First-principles data

compound & symmetry & system & theory & work function Φ [eV] \\
\hline
FeAl6Ge2 & P-62m & (10-10) surface, 5.8 Å film & r2SCAN meta-GGA & 4.13 \\
Ta$_5$Ru (110) & P4/mmm & 4.5-Å-thick slab & HSEsol+SOC & 4.65 \\
PdTeI & P42/mmc & (001) surface, 8.4 Å film & DFT (PBEsol) & 4.61 \\
WMoRu$_6$ (10$\bar{1}$1) & P$\bar{3}$m1 & 8.3-Å-thick slab & r2SCAN meta-GGA & 4.77 \\
Ta5RhPt4 & P4/mmm & (101) surface, 8.3 Å film & EV93 & 3.96 \\
La$_5$CS$_4$ (110) & I4/m & 12.9-Å-thick slab & DFT (PBEsol) & 2.48 \\
YGa3 & R-3m & (0001) surface, 9.2 Å film & vdW-DF3-opt2 & 3.84 \\
La$_2$C$_2$O & - & slab model of the (010) surface, ~9 Å thick, indexed on the ordered crystal's axes, outermost C replaced by B & r2SCAN meta-GGA & 3.07 \\